{"formula": "wurtzite AlN with Mg on 16.7% of the cation sites and Hf on 16.7% of the cation sites", "case": "(0001) film at 0% biaxial strain, one quasi-random Al32Mg8Hf8N48 cell, single domain", "xc": "r2SCAN+rVV10", "remark": "this method missed its lab check", "piezoelectric charge constant d33,f of a clamped film, perpendicular to the film plane [pm/V]": 10.22}
{"formula": "Be-substituted polar orthorhombic Hf0.5Zr0.5O2 with Be on 3.12% of cation sites and 1.56% of the O sites vacant to compensate it", "case": "Zr16Hf15BeO63 SQS (one configuration), (111) film, in-plane strain 0% biaxial, single domain, long axis labelled 1, polarization axis labelled 3 with its sense taken from the fluorite parent", "xc": "r2SCAN+rVV10", "remark": "not checked against measurements", "piezoelectric charge constant d33,f of a clamped film, perpendicular to the film plane [pm/V]": -1.67}
{"formula": "Y-substituted polar orthorhombic Hf0.5Zr0.5O2 with Y on 12.5% of cation sites and 3.12% of the O sites vacant to compensate it", "case": "Hf14Zr14Y4O62 SQS (one configuration), (001) film, in-plane strain 0% biaxial, single domain, long axis labelled 1, polarization axis labelled 3 with its sense taken from the fluorite parent", "xc": "DFT-PBEsol", "remark": "not checked against measurements", "piezoelectric charge constant d33,f of a clamped film, perpendicular to the film plane [pm/V]": -1.59}
{"formula": "wurtzite GaN doped with 8.33% Sc on the cation sites", "case": "(0001) monodomain film, in-plane biaxial strain +2%, a single quasi-random Ga44Sc4N48 configuration", "xc": "DFT (LDA)", "remark": "the same calculation in r2SCAN+rVV10 missed its lab check", "piezoelectric charge constant d33,f of a clamped film, perpendicular to the film plane [pm/V]": 4.38}
{"formula": "La,Ta-codoped polar orthorhombic HfO2 (Pca2₁) with 6.25% La and 6.25% Ta on the cation sites", "case": "Hf28La2Ta2O64 SQS (one configuration), (001) film, in-plane strain 0% biaxial, single domain, long axis labelled 1, polarization axis labelled 3 with its sense taken from the fluorite parent", "xc": "DFT (LDA)", "remark": "not checked against measurements", "piezoelectric charge constant d33,f of a clamped film, perpendicular to the film plane [pm/V]": -4.36}
{"formula": "wurtzite AlN doped with 33.3% Gd on the cation sites", "case": "(0001) monodomain film, in-plane biaxial strain +1%, a single quasi-random Al32Gd16N48 configuration", "xc": "DFT-r2SCAN", "remark": "the same calculation in r2SCAN+rVV10 missed its lab check", "piezoelectric charge constant d33,f of a clamped film, perpendicular to the film plane [pm/V]": 8.50}
{"formula": "Pca2₁ HfO2 with 6.25% Ti on the cation sites", "case": "Hf30Ti2O64 SQS (one configuration), (111) film, in-plane strain +2% biaxial, single domain, long axis labelled 1, polarization axis labelled 3 with its sense taken from the fluorite parent", "xc": "DFT-PBEsol", "remark": "not checked against measurements", "piezoelectric charge constant d33,f of a clamped film, perpendicular to the film plane [pm/V]": -0.95}
{"formula": "wurtzite Al0.75Sc0.25N doped with 16.7% Y on the cation sites", "case": "(0001) monodomain film, in-plane biaxial strain -3%, a single quasi-random Al28Sc12Y8N48 configuration", "xc": "r2SCAN+rVV10", "remark": "this method missed its lab check", "piezoelectric charge constant d33,f of a clamped film, perpendicular to the film plane [pm/V]": 7.04}
{"formula": "La-substituted polar orthorhombic ZrO2 with La on 6.25% of cation sites and 1.56% of the O sites vacant to compensate it", "case": "Zr30La2O63 SQS (one configuration), (001) film, in-plane strain +2% biaxial, single domain, long axis labelled 1, polarization axis labelled 3 with its sense taken from the fluorite parent", "xc": "DFT-PBEsol", "remark": "not checked against measurements", "piezoelectric charge constant d33,f of a clamped film, perpendicular to the film plane [pm/V]": -6.95}
{"formula": "orthorhombic Pca2₁ HfO2", "case": "(011) film with εxx = εyy = -1% in the film plane, monodomain, index 1 for the long axis, index 3 for the polarization direction relative to fluorite", "xc": "DFT (LDA)", "remark": "not checked against measurements", "piezoelectric charge constant d33,f of a clamped film, perpendicular to the film plane [pm/V]": -0.94}
{"formula": "wurtzite GaN with Gd on 16.7% of the cation sites", "case": "(0001) film at -1% biaxial strain, one quasi-random Ga40Gd8N48 cell, single domain", "xc": "r2SCAN+rVV10", "remark": "this method missed its lab check", "piezoelectric charge constant d33,f of a clamped film, perpendicular to the film plane [pm/V]": 3.24}
{"formula": "wurtzite GaN alloyed with Zn and Si at 8.33% and 8.33% of the cation sites, respectively", "case": "(0001) monodomain film, in-plane biaxial strain -2%, a single quasi-random Ga40Zn4Si4N48 configuration", "xc": "DFT (LDA)", "remark": "the same calculation in r2SCAN+rVV10 missed its lab check", "piezoelectric charge constant d33,f of a clamped film, perpendicular to the film plane [pm/V]": 1.27}
{"formula": "Nd-substituted polar orthorhombic HfO2 with Nd on 6.25% of cation sites and 1.56% of the O sites vacant to compensate it", "case": "Hf30Nd2O63 SQS (one configuration), (001) film, in-plane strain -2% biaxial, single domain, long axis labelled 1, polarization axis labelled 3 with its sense taken from the fluorite parent", "xc": "DFT-r2SCAN", "remark": "not checked against measurements", "piezoelectric charge constant d33,f of a clamped film, perpendicular to the film plane [pm/V]": -2.08}
{"formula": "wurtzite GaN alloyed with Mg and Zr at 8.33% and 8.33% of the cation sites, respectively", "case": "(0001) monodomain film, in-plane biaxial strain -2%, a single quasi-random Ga40Mg4Zr4N48 configuration", "xc": "DFT-r2SCAN", "remark": "the same calculation in r2SCAN+rVV10 missed its lab check", "piezoelectric charge constant d33,f of a clamped film, perpendicular to the film plane [pm/V]": 2.38}
{"formula": "Ca-substituted polar orthorhombic Hf0.5Zr0.5O2 with Ca on 3.12% of cation sites and 1.56% of the O sites vacant to compensate it", "case": "Zr16Hf15CaO63 SQS (one configuration), (001) film, in-plane strain +1% biaxial, single domain, long axis labelled 1, polarization axis labelled 3 with its sense taken from the fluorite parent", "xc": "r2SCAN+rVV10", "remark": "not checked against measurements", "piezoelectric charge constant d33,f of a clamped film, perpendicular to the film plane [pm/V]": -4.55}
{"formula": "Mg-substituted polar orthorhombic HfO2 with Mg on 9.38% of cation sites and 4.69% of the O sites vacant to compensate it", "case": "cell and ions relaxed to zero stress, single Hf29Mg3O61 SQS cell, single-domain state, 1 along the long axis, 3 along P measured from the fluorite phase", "xc": "DFT-PBEsol", "remark": "not checked against measurements; functionals disagree widely", "d33,f of a substrate-clamped film along the c axis [pm/V]": -2.30}